{"formula": "CaCuF4", "sg": "Cmc21, orthorhombic", "xc": "r²SCAN+U", "Cu–F nearest-neighbor distance [Å]": 1.89, "Ca–F nearest-neighbor distance [Å]": 2.29}
{"formula": "Se", "sg": "Cc, monoclinic", "xc": "r²SCAN+rVV10", "energy separation ΔE to the next valence band [eV]": 0.00}
{"formula": "Rb3U3ZrS8", "sg": "R-3m, rhombohedral", "xc": "r²SCAN+rVV10", "average Bader volume per Rb atom [Å³]": 27.7, "average Bader volume per U atom [Å³]": 21.0, "average Bader volume per Zr atom [Å³]": 13.4, "average Bader volume per S atom [Å³]": 31.8}
{"formula": "Mg3Au2In", "sg": "P4/mmm", "xc": "r²SCAN", "remark": "metallic, and in good metals electrons carry most of the heat", "electronic heat conductivity λ_e at room temperature by the Wiedemann–Franz–Lorenz law [W/m-K]": 95, "K/G": 3.27, "v_l [km s⁻¹]": 3.34, "speed of sound (transverse waves) [km s⁻¹]": 1.56, "mean sound speed [km s⁻¹]": 1.76, "T_D [K]": 195, "minimum lattice thermal conductivity [W/m-K]": 0.50}
{"formula": "Sr2RhIr3Ga4", "sg": "P-4m2", "xc": "r²SCAN", "color coordinate L*": 81, "a* value": -1, "CIELAB b* (+ yellow, − blue)": 2, "colour coordinate C* (CIELAB)": 2}
{"formula": "BaSrMnZn2As2O2", "sg": "I4mm", "xc": "r²SCAN", "K/G": 1.63, "v_l [km s⁻¹]": 4.65, "speed of sound (transverse waves) [km s⁻¹]": 2.70, "mean sound speed [km s⁻¹]": 3.00, "T_D [K]": 337, "minimum lattice thermal conductivity [W/m-K]": 0.80}
{"formula": "Sr2YAlCr2O7", "sg": "Ima2, orthorhombic", "xc": "r²SCAN+U", "compression modulus [GPa]": 113}
{"formula": "NaAgRhF6", "sg": "P42nm, tetragonal", "xc": "r²SCAN", "magnetic moment per atom [μB/atom]": 0.11}
{"formula": "C12H12Cl4N2O2U", "sg": "P-1, triclinic", "xc": "r²SCAN+rVV10", "N–H nearest-neighbor distance [Å]": 1.02, "H–C nearest-neighbor distance [Å]": 1.08, "shortest C–C distance [Å]": 1.35, "U–O nearest-neighbor distance [Å]": 1.78, "H–Cl nearest-neighbor distance [Å]": 2.47}
{"formula": "MgPt8In2", "sg": "Immm, orthorhombic", "xc": "r²SCAN", "calculated electronic band gap [eV]": 0.00}
{"formula": "MnIn2Zr2S6", "sg": "C2/m", "xc": "r²SCAN", "DOS effective mass m_d* of the conduction band [m_0]": 2.8, "effective DOS N_c (T = 300 K) [per cm³]": 1.2e+20, "energy separation to the next conduction band of the same spin [eV]": 0.11, "hole effective mass m_h* [m_0]": 0.41, "density of states effective mass of holes [m_0]": 0.66, "N_V (300 K) [per cm³]": 1.3e+19}
{"formula": "CePd2Ge", "sg": "Pnma, orthorhombic", "xc": "r²SCAN", "EFG V_zz (Pd) [×10²¹ V/m²]": -8.26, "asymmetry parameter η of the Pd EFG tensor": 0.85, "absolute value of the nuclear quadrupole coupling constant of palladium [MHz]": 132, "highest NQR transition frequency for Pd [MHz]": 35.7, "EFG V_zz (Ge) [×10²¹ V/m²]": 4.99, "asymmetry parameter η of the Ge EFG tensor": 0.99}
{"formula": "C17H13ClFNO3", "sg": "P-1, triclinic", "xc": "r²SCAN+rVV10 shifted to the HSE06 gap", "static refractive index n(0)": 1.74, "clamped-ion dielectric permittivity ε(∞)": 3.04, "refractive index n (λ = 589 nm)": 1.79, "long-wavelength birefringence": 0.247, "birefringence Δn at 589 nm": 0.286, "Abbe number (ν_d)": 20}
{"formula": "AgPdInO4", "sg": "Imma, orthorhombic", "xc": "r²SCAN", "elastic modulus c11 [GPa]": 181, "elastic modulus c12 [GPa]": 101, "elastic modulus c13 [GPa]": 103, "elastic modulus c22 [GPa]": 221, "elastic modulus c23 [GPa]": 135, "elastic modulus c33 [GPa]": 161}
{"formula": "Ba4Pd2Ag5", "sg": "P2/m", "xc": "r²SCAN", "plasma energy ħω_p [eV]": 3.10, "square root of the mean-square Fermi velocity [×10⁵ m/s]": 5.38, "ρ·λ [×10⁻¹⁶ Ω m²]": 29.0, "lowest Drude plasma frequency [eV]": 2.65, "highest plasma frequency ω_p in any direction [eV]": 3.71, "resistivity scaling figure of merit ρλ for the best axis [×10⁻¹⁶ Ω m²]": 20.3}
{"formula": "Ta3GeC2", "sg": "P63/mmc", "xc": "r²SCAN", "compression modulus [GPa]": 251}
{"formula": "Zr8C3N4", "sg": "C2/m, monoclinic", "xc": "r²SCAN", "average Bader volume per Zr atom [Å³]": 13.1, "average Bader volume per C atom [Å³]": 14.7, "average Bader volume per N atom [Å³]": 12.8}
{"formula": "La3AgN3", "sg": "P4/mmm, tetragonal", "xc": "r²SCAN", "Ag 4d projected DOS at the Fermi level (states/eV per Ag atom)": 0.032, "La 5d projected DOS at the Fermi level (states/eV per La atom)": 0.43, "La 4f projected DOS at the Fermi level (states/eV per La atom)": 0.050, "N 2p projected DOS at the Fermi level (states/eV per N atom)": 0.057}
{"formula": "RbNa2TlI4", "sg": "P2/m, monoclinic", "xc": "r²SCAN+rVV10", "average Bader volume per Rb atom [Å³]": 29.0, "average Bader volume per Na atom [Å³]": 10.5, "average Bader volume per Tl atom [Å³]": 34.6, "average Bader volume per I atom [Å³]": 56.1}
{"formula": "Ni2AgGa2", "sg": "P4/mbm, tetragonal", "xc": "r²SCAN", "average Bader volume per Ni atom [Å³]": 12.4, "average Bader volume per Ag atom [Å³]": 16.3, "average Bader volume per Ga atom [Å³]": 12.6}
{"formula": "Y2CuAu3Ga4", "sg": "P-4m2, tetragonal", "xc": "r²SCAN", "density of states at the Fermi level [per eV per atom]": 0.42}
{"formula": "Ir2GaAl", "sg": "P4/mmm", "xc": "r²SCAN", "maximum ρλ over the transport axes [×10⁻¹⁶ Ω m²]": 22.2}
{"formula": "CsKCN2", "sg": "Cm, monoclinic", "xc": "r²SCAN", "m_e* at 12° from the ab-plane normal [m_0]": 0.57, "electron effective mass in a direction tilted 12 degrees from the a axis [m_0]": 0.63, "electron m* (∥ b) [m_0]": 0.68}
{"formula": "Sc2Te", "sg": "I4/mmm, tetragonal", "xc": "r²SCAN", "fractional change in magnetic moment per fractional change in volume": 1.61, "K [GPa]": 74.5}